Crystal, Symmetry, System, Functional, Result
Ti2Pt2In, -, "(100) thin film, film thickness ~7 Å, plane indexed on the ordered lattice", LDA, density of states within about 0.2 eV of the Fermi level 1.145 states/eV per atom
Co2Ni7, "P-31m, No. 162", -, LDA, density of states within about 0.2 eV of the Fermi level 1.303 states/eV per atom; spin polarisation near the Fermi level -75.40 %; largest spin moment on one atom 1.591 μB